bare amorphous InGaZnO4, surface Ga atom (bonded to 3 O, and to N of the adsorbate; 1.1 Å below the adsorbate-free surface's top heavy atom) beside reacted SiH3(NiPr2) (split into C6H16NSi (on Ga and O) and H (on Zn)), coverage 0.86 per nm² by PBEsol ΔSCF on r2SCAN+rVV10 geometries (remark: its lab check passed, but had no case like this; one small patch, and a learned potential made the glass; its calibration, in a metal, may not carry over; other products may be lower) → Ga 2p3/2 core-electron binding energy (CEBE) from the adsorbate-free substrate's vacuum level on a scale anchored to one measured line 1123.75 eV
bare GaN(10-10), surface Ga atom (bonded to 3 N, and to C of the adsorbate; 0.2 Å above the adsorbate-free surface's top heavy atom) beside reacted SiMe3Cl (split into C2H6ClSi (on Ga and N) and CH3 (on Ga)), coverage 1.01 per nm² by HSE06 ΔSCF on r2SCAN+rVV10 geometries (remark: its lab check passed, but had no case like this; its calibration, in a metal, may not carry over; other products may be lower) → Ga 2p3/2 core-electron binding energy (CEBE) from the adsorbate-free substrate's vacuum level on a scale anchored to one measured line 1121.92 eV